Simulation summary

rev-vdW-DF2//r2SCAN+rVV10 gives the ligand transfer F* + ZrCl4 → Cl* + ZrFCl3, which hands Cl to a top Li atom (originally bonded to 5 F) on (100) LiF surface (1.18 nm² supercell) (remark: r2SCAN+rVV10 missed its lab check on barriers; a more strongly bound state lies off this path; no saddle was found) an overall barrier height with desorption, max(Ej − Ei) for state j after state i of 0.92 eV.
ωB97M-V//r2SCAN+rVV10 gives the ligand transfer F* + HI → I* + HF, which hands I to a top Zn atom (originally bonded to 4 F and 1 O) on fluorinated wurtzite ZnO(10-10), with 11.9 F per nm² (1.34 nm² cell) (remark: r2SCAN+rVV10 missed its lab check on barriers; a more strongly bound state lies off this path; the surface is metastable, as it has a lower form) an overall barrier height with desorption, max(Ej − Ei) for state j after state i of 0.20 eV.
rev-vdW-DF2 predicts that inward diffusion of O at the Ru(10-10) surface (the most weakly bound atom of an adsorbed layer of 10.1 O atoms/nm² (7 per cell), with the others left on the surface, from its most stable site on the surface to that up to 2.15 Å deep) (remark: not checked against measurements; a lower route may have been missed; the saddle leads to a state with another adatom moved) has an overall activation barrier Ea (not ZPE-corrected) of 2.82 eV, a barrier zero-point correction ΔZPE of 0 eV and a rate prefactor ν at 300 °C of 5.3e+12 s⁻¹.
rev-vdW-DF2 predicts that outward migration of oxygen at the Si/Ti-terminated (0001) surface of Ti5Si3 (10.4 oxygen adatoms per square nanometer (5 per cell), all left on the surface but the most weakly bound, which reaches its best buried site no deeper than 2.15 Å from its best site 2.15 to 4.3 Å down) (remark: not checked against measurements) has an overall activation barrier Ea (not ZPE-corrected) of 2.69 eV, a barrier zero-point correction ΔZPE of -0.01 eV and a rate prefactor ν at 300 °C of 5.7e+12 s⁻¹.
HSE06-D3(BJ)//r2SCAN+rVV10 gives the etch step (*O)3SiCl + HF(g) + HF(g) → (*O)2SiClF + *OH + HF(g) (HF breaking the Si-O back bond, with a second HF as the proton's relay) on chlorine-covered α-cristobalite SiO2(101) at 4.9 Cl atoms/nm² (cell area 1.63 nm²) (remark: r2SCAN+rVV10 missed its lab check on barriers; a better way to the gas may need less) an overall barrier height (greatest energy of any state above any preceding one, desorption steps included) of 1.16 eV.
BEEF-vdW on rescaled rev-vdW-DF2 geometries gives inward diffusion of F at the Cu(110) surface (1.8 F atoms/nm², from its most stable site on the surface to that 2.15 to 4.3 Å deep) (remark: not checked against measurements; has an imaginary mode, so a lower structure may lie near; a whole plane shifted sideways, so it may depend on the slab's size; the saddle leads to a state with a displaced host atom) an overall activation barrier Ea (not ZPE-corrected) of 3.02 eV.
HSE06-D3(BJ)//r2SCAN+rVV10 gives the reaction O-H* + O-Ta(NtBu)(NEt2)2* → (O)2Ta(NtBu)(NEt2)* + HNEt2 (later ligand exchange; following O-H* + Ta(NtBu)(NEt2)3 → O-Ta(NtBu)(NEt2)2* + HNEt2; the grafted Ta is bonded to one O and two OH of the surface) on hydroxylated α-Al2O3(0001), with 15.3 bridging OH per nm² (1.37 nm² cell) (remark: r2SCAN+rVV10 missed its lab check on barriers; the path ends above the lowest product, and the step's own rise may be far lower) an overall kinetic barrier (largest E_later − E_earlier over all pairs of states, counting desorption) of 1.88 eV.
rev-vdW-DF2//r2SCAN+rVV10 predicts that the reaction O-H* + Ga(NMe2)3 → O-Ga(NMe2)2* + HNMe2 (first ligand exchange) on hydroxylated rutile-phase SnO2(110) bearing 4.7 terminal and 4.7 bridging OH groups per nm² (1.29 nm² supercell) (remark: r2SCAN+rVV10 missed its lab check on barriers; no saddle was found; sensitive to the slab's thickness; the barrier from the intact adsorbed state is unknown; the path ends above the lowest product, and the step's own rise may be far lower) has an overall kinetic barrier for reaction and desorption (largest cumulative climb between any state and a later one) of 1.60 eV.
RPBE//r2SCAN+rVV10 gives the ligand transfer F* + SiHCl(CH3)2 → H* + SiFCl(CH3)2, which hands H to a top Zr atom (originally bonded to 5 F and 3 O) on fluorinated (-111)-oriented slab of monoclinic ZrO2 with 18.0 × 10¹⁴ fluorine atoms per cm² (1.33 nm² supercell) (remark: r2SCAN+rVV10 missed its lab check on barriers; the product has a lower form; the starting site has a lower form; the surface is metastable, as it has a lower form) an overall barrier height with desorption, max(Ej − Ei) for state j after state i of 1.47 eV.
r2SCAN+rVV10 gives the ligand transfer F* + AlCl(CH3)2 → CH3* + AlFCl(CH3), which hands CH3 to a top Zr atom (originally bonded to 6 F) on (-111)-oriented β-ZrF4 surface (1.80 nm² supercell) (remark: this method missed its lab check on barriers; a higher saddle may lie on the way; a lower path may exist; a more strongly bound state lies off this path; the barrier may be largely the molecule's release from another site) an overall barrier height with desorption, max(Ej − Ei) for state j after state i of 1.81 eV.
RPBE//r2SCAN+rVV10 gives the etch step (*Ge)(*GeH)(*Si)SiH → the surface without it + SiH2(g) (SiH2 leaving, with its neighbour's H) on hydrogen-passivated Si0.5Ge0.5(100)-2×1 surface with a single H bonded to every dimer atom (at the Si that starts bonded to H at 1.49, Si at 2.36, Ge at 2.40 and Ge at 2.45 Å, whose 2.40 Å bond breaks, whose 2.36 Å bond breaks, whose 2.45 Å bond breaks, 1.22 nm² cell) (remark: r2SCAN+rVV10 missed its lab check on barriers; for the first to leave a perfect terrace; one random arrangement of the alloy; other bonds change too; the products lie above the transition state; the saddle covers only part of the step) an overall barrier height (greatest energy of any state above any preceding one, desorption steps included) of 4.43 eV.
BEEF-vdW on rescaled rev-vdW-DF2 geometries gives fluorine in-diffusion at Nb(110) (F areal density 1.6 nm⁻², from the energetically preferred site in the top 2.15 Å to that 2.15–4.3 Å below the surface) (remark: not checked against measurements; a lower minimum on the outer side makes the barrier from there higher) an overall activation barrier Ea (not ZPE-corrected) of 0.00 eV.
r2SCAN+rVV10 gives the ligand transfer F* + BBr3 → Br* + BFBr2, which hands Br to a top In atom (originally bonded to 6 F) on (01-12) InF3 surface (1.17 nm² supercell) (remark: this method missed its lab check on barriers; a more strongly bound state lies off this path; includes a rearrangement after desorption; no saddle was found) an overall barrier height with desorption, max(Ej − Ei) for state j after state i of 0.43 eV.
r2SCAN+rVV10 gives the reaction O-H* + Ti(OiPr)4 → O-Ti(OiPr)3* + iPrOH (first ligand exchange) on monoclinic HfO2(-111) with a hydroxylated surface: terminal OH 2.3 nm⁻², bridging OH 2.3 nm⁻², H2O 2.3 nm⁻² (1.31 nm² supercell) (remark: this method missed its lab check on barriers; a higher saddle may lie on the way; includes a rearrangement after desorption) an overall kinetic barrier for reaction and desorption (largest cumulative climb between any state and a later one) of 0.72 eV.
r2SCAN+rVV10 predicts that the etch step (*Ge)(*GeH)2Ge• + ClF3(g) → (*Ge)(*GeH)2GeF + ClF2(g) (the dangling bond taking F from ClF3) on (110)-oriented germanium in which every top surface atom carries one H atom (cell area 1.36 nm²) (remark: this method missed its lab check on barriers; a structure isn't fully relaxed; no saddle was found; other bonds change too; semilocal DFT tends to lower or remove radicals' barriers) has an overall barrier height (greatest energy of any state above any preceding one, desorption steps included) of 2.02 eV.
RPBE on rescaled rev-vdW-DF2 geometries predicts that outward migration of fluorine at the Ni/Si-terminated (111) surface of NiSi (b < a < c setting, least strongly bound atom of a 5.2 nm⁻² F adlayer (4/cell), the rest staying adsorbed, lowest-energy site 2.15–4.3 Å deep → lowest-energy site ≤ 2.15 Å deep) (remark: not checked against measurements) has an overall activation barrier Ea (not ZPE-corrected) of 0.80 eV.
BEEF-vdW on rescaled rev-vdW-DF2 geometries predicts that hydrogen in-diffusion at the stepped Ir(211) surface (θ_H = 15.1 nm⁻² (11 atoms/cell), least-bound adatom, IS: lowest on-surface minimum, FS: lowest subsurface minimum at depth ≤ 2.15 Å, rest of the adlayer still adsorbed) (remark: not checked against measurements; a lower route may have been missed) has an overall activation barrier Ea (not ZPE-corrected) of 1.25 eV.